Simulation summary

* C1 Ge1 Te4 (Cc): DFT-PBE average first-shell bond length around the Te site 2.358 Å